rev-vdW-DF2 predicts that the band of the skeletal bend at C bonded to Mo and O (mixed with the skeletal bend at Mo bonded to five C and O; the highest in wavenumber of 4 such; one mode per cell) at the reacting site after the step Mo(CO)6 → Mo(CO)5* + CO on hydroxylated α-cristobalite SiO2(101) (single silanols, 4.9 OH/nm²) (computational cell 1.6 nm² in area) (remark: such values missed their lab check in r2SCAN+rVV10; the product may have lower forms) has a wave number (harmonic) of 590 cm-1.